Computed values

amorphous indium gallium oxide with an atomic In:Ga ratio of 2:1, O atom (bonded to 2 In and 2 Ga; 2.64 Å from the defect) at an O vacancy holding one H (charge +1; as H on metal; the missing O was bonded to 2 In and 2 Ga; nearest metals Ga at 2.0 Å, In at 2.0 Å, In at 2.2 Å, Ga at 2.5 Å and Ga at 3.7 Å)
functional: DFT-r2SCAN
remark: such values missed their lab check; a learned potential made the glass
quadrupole coupling C_Q of ¹⁷O: -2.39 MHz
field-gradient asymmetry η: 0.85

amorphous gallium zinc oxide with an atomic Ga:Zn ratio of 1:5, O atom (bonded to 4 Zn; 3.29 Å from the defect) at interstitial H (charge +1; as a hydroxyl; nearest metals Zn at 2.6 Å, Zn at 2.6 Å, Zn at 2.7 Å, Zn at 3.1 Å and Ga at 3.4 Å)
functional: LAK on r2SCAN geometries
remark: such values missed their lab check; a learned potential made the glass; includes a lasting rearrangement of the glass
quadrupole coupling C_Q of ¹⁷O: 1.22 MHz

amorphous indium zinc oxide with an atomic In:Zn ratio of 2:1, O atom (bonded to 1 In and 3 Zn; 3.13 Å from the defect) at interstitial H (charge -1; as H on metal; nearest metals Zn at 1.8 Å, In at 1.9 Å, Zn at 2.3 Å, Zn at 2.9 Å and In at 3.5 Å)
functional: HSE06 on r2SCAN geometries
remark: such values missed their lab check; a learned potential made the glass; usually not the lowest form at this charge
quadrupole coupling C_Q of ¹⁷O: 2.21 MHz

amorphous indium gallium oxide with an atomic In:Ga ratio of 1:5, O atom (bonded to 3 Ga at 1.87 to 1.94 Å), pristine, quenched model 3
functional: HSE06 on r2SCAN geometries
remark: such values missed their lab check; a learned potential made the glass
quadrupole coupling C_Q of ¹⁷O: 6.67 MHz

amorphous indium zinc oxide with an atomic In:Zn ratio of 5:1, O atom (bonded to 2 In and 1 Zn at 1.93 to 2.14 Å), pristine, quenched model 3
functional: HSE06 on r2SCAN geometries
remark: such values missed their lab check; a learned potential made the glass
quadrupole coupling C_Q of ¹⁷O: 4.77 MHz

amorphous gallium zinc oxide with an atomic Ga:Zn ratio of 5:1, O atom (bonded to 3 Ga; 3.04 Å from the defect) at interstitial H (charge -1; as H on metal; nearest metals Zn at 1.6 Å, Ga at 1.7 Å, Ga at 3.0 Å, Ga at 3.1 Å and Ga at 3.6 Å)
functional: HSE06 on r2SCAN geometries
remark: such values missed their lab check; a learned potential made the glass; usually not the lowest form at this charge
quadrupole coupling C_Q of ¹⁷O: 6.50 MHz

amorphous gallium zinc oxide with an atomic Ga:Zn ratio of 1:2, O atom (bonded to 1 Ga and 2 Zn at 1.82 to 2.00 Å), pristine, quenched model 3
functional: DFT-r2SCAN
remark: such values missed their lab check; a learned potential made the glass
quadrupole coupling C_Q of ¹⁷O: -4.70 MHz
field-gradient asymmetry η: 0.88

amorphous indium zinc oxide with an atomic In:Zn ratio of 1:2, O atom (bonded to 1 In and 3 Zn at 1.95 to 2.12 Å), pristine, quenched model 3
functional: DFT-r2SCAN
remark: such values missed their lab check; a learned potential made the glass
quadrupole coupling C_Q of ¹⁷O: -2.17 MHz
field-gradient asymmetry η: 0.52

amorphous multicomponent oxide with In, Ga and Zn cations in a mole ratio of 2:3:1, O atom (bonded to 2 In and 1 Ga; 3.66 Å from the defect) at an O vacancy (charge 0; the missing O was bonded to 2 In and 2 Ga; nearest metals In at 1.9 Å, Ga at 1.9 Å, Ga at 2.4 Å, In at 2.4 Å and In at 3.6 Å)
functional: DFT-r2SCAN
remark: such values missed their lab check; a learned potential made the glass
quadrupole coupling C_Q of ¹⁷O: 6.34 MHz
field-gradient asymmetry η: 0.37

amorphous indium gallium oxide with an atomic In:Ga ratio of 1:1, O atom (bonded to 4 In; 2.47 Å from the defect) at an O vacancy (charge +2; the missing O was bonded to 3 In and 1 Ga; nearest metals In at 2.1 Å, Ga at 2.2 Å, In at 2.3 Å, In at 2.6 Å and Ga at 3.4 Å)
functional: HSE06 on r2SCAN geometries
remark: such values missed their lab check; a learned potential made the glass
quadrupole coupling C_Q of ¹⁷O: 3.43 MHz

amorphous multicomponent oxide with In, Ga and Zn cations in a mole ratio of 1:3:6, O atom (bonded to 2 Ga and 1 Zn; 2.75 Å from the defect) at interstitial H (charge -1; as a hydroxyl; nearest metals Zn at 2.3 Å, Zn at 2.4 Å, Ga at 2.6 Å, Zn at 2.6 Å and In at 3.0 Å)
functional: LAK on r2SCAN geometries
remark: such values missed their lab check; a learned potential made the glass; metals trap two of the electrons, and in HSE06 such forms are almost never as stable as charge +1; includes a lasting rearrangement of the glass
quadrupole coupling C_Q of ¹⁷O: 4.53 MHz

amorphous multicomponent oxide with In, Ga and Zn cations in a mole ratio of 1:4:1, O atom (bonded to 1 In, 1 Ga and 1 Zn at 1.80 to 2.39 Å), pristine, quenched model 8
functional: DFT-r2SCAN
remark: such values missed their lab check; a learned potential made the glass; the sign means little, as η is near 1
quadrupole coupling C_Q of ¹⁷O: 5.19 MHz
field-gradient asymmetry η: 0.94

amorphous In2O3, O atom (of a hydroxyl; neighbours In at 2.15 Å (which has 5 O), In at 2.17 Å (5 O), In at 2.52 Å (6 O); H at 0.989 Å; 0.99 Å from the defect) at an O vacancy holding two H (charge +2; as one H on metal and a hydroxyl; the missing O was bonded to 4 In; nearest metals In at 2.0 Å, In at 2.3 Å, In at 2.4 Å, In at 2.9 Å and In at 4.0 Å)
functional: HSE06 on r2SCAN geometries
remark: such values missed their lab check; a learned potential made the glass; the sign means little, as η is near 1
quadrupole coupling C_Q of ¹⁷O: 4.75 MHz
field-gradient asymmetry η: 0.73

amorphous gallium zinc oxide with an atomic Ga:Zn ratio of 2:1, O atom (bonded to 1 Ga and 2 Zn at 1.80 to 1.93 Å), pristine, quenched model 8
functional: HSE06 on r2SCAN geometries
remark: such values missed their lab check; a learned potential made the glass; the sign means little, as η is near 1
quadrupole coupling C_Q of ¹⁷O: -4.02 MHz

amorphous indium gallium oxide with an atomic In:Ga ratio of 1:2, O atom (bonded to 3 In; to 3 In and 1 Ga without the defect; 2.59 Å from the defect) at interstitial H (charge -1; as a hydroxyl; nearest metals Ga at 2.3 Å, In at 2.5 Å, In at 2.5 Å, In at 2.8 Å and Ga at 3.1 Å)
functional: DFT-r2SCAN
remark: such values missed their lab check; a learned potential made the glass; metals trap two of the electrons, and in HSE06 such forms are almost never as stable as charge +1; includes a lasting rearrangement of the glass
quadrupole coupling C_Q of ¹⁷O: 4.68 MHz
field-gradient asymmetry η: 0.53

amorphous In-Ga oxide (In:Ga = 3:1), O atom (bonded to 4 In; 3.38 Å from the defect) at an O vacancy holding one H (charge -1; as H on metal; the missing O was bonded to 4 In; nearest metals In at 2.0 Å, In at 2.3 Å, In at 2.3 Å, In at 2.3 Å and In at 3.6 Å)
functional: HSE06 on r2SCAN geometries
remark: such values missed their lab check; a learned potential made the glass; it may ionize in a larger cell; metals trap two of the electrons, and in HSE06 such forms are almost never as stable as charge +1
quadrupole coupling C_Q of ¹⁷O: -1.60 MHz

amorphous In-Zn oxide (In:Zn = 1:1), O atom (bonded to 3 In; to 3 In and 1 Zn without the defect; 2.98 Å from the defect) at an O vacancy with one H 2.2 Å away (charge -1; as H on metal; the missing O was bonded to 2 In and 1 Zn; the metals nearest to the vacant site are In at 1.6 Å, In at 1.8 Å, Zn at 2.3 Å, In at 3.2 Å and In at 3.3 Å)
functional: DFT-r2SCAN
remark: such values missed their lab check; a learned potential made the glass; the structure isn't a minimum in HSE06; it may ionize in a larger cell; metals trap two of the electrons, and in HSE06 such forms are almost never as stable as charge +1
quadrupole coupling C_Q of ¹⁷O: 4.65 MHz
field-gradient asymmetry η: 0.43

amorphous multicomponent oxide with In, Ga and Zn cations in a mole ratio of 3:2:1, O atom (bonded to 1 In and 2 Ga; to 2 In and 2 Ga without the defect; 2.29 Å from the defect) at an O vacancy holding two H (charge 0; as two H on metals; the missing O was bonded to 2 In and 2 Ga; nearest metals Ga at 1.6 Å, Ga at 1.9 Å, In at 2.9 Å, In at 3.4 Å and In at 3.5 Å)
functional: HSE06 on r2SCAN geometries
remark: such values missed their lab check; a learned potential made the glass; includes a lasting rearrangement of the glass
quadrupole coupling C_Q of ¹⁷O: 5.52 MHz

amorphous indium zinc oxide with an atomic In:Zn ratio of 1:5, O atom (bonded to 1 In and 3 Zn; 3.84 Å from the defect) at an O vacancy (charge +2; the missing O was bonded to 2 In and 2 Zn; nearest metals Zn at 2.0 Å, In at 2.4 Å, Zn at 2.6 Å, In at 2.9 Å and Zn at 3.3 Å)
functional: HSE06 on r2SCAN geometries
remark: such values missed their lab check; a learned potential made the glass
quadrupole coupling C_Q of ¹⁷O: 2.59 MHz

amorphous InGaZnO4 (cooled at 3 K/ps), O atom (bonded to 3 In and 1 Zn at 1.96 to 2.50 Å), defect-free, quenched sample 6
functional: DFT-r2SCAN
remark: such values missed their lab check; a learned potential made the glass
quadrupole coupling C_Q of ¹⁷O: -2.62 MHz
field-gradient asymmetry η: 0.73

amorphous gallium zinc oxide with an atomic Ga:Zn ratio of 1:1, O atom (bonded to 2 Ga and 1 Zn; 2.81 Å from the defect) at interstitial H (charge -1; as H on metal; nearest metals Ga at 1.6 Å, Zn at 1.7 Å, Zn at 2.7 Å, Ga at 2.7 Å and Ga at 3.2 Å)
functional: HSE06 on r2SCAN geometries
remark: such values missed their lab check; a learned potential made the glass; usually not the lowest form at this charge; includes a lasting rearrangement of the glass
quadrupole coupling C_Q of ¹⁷O: 6.05 MHz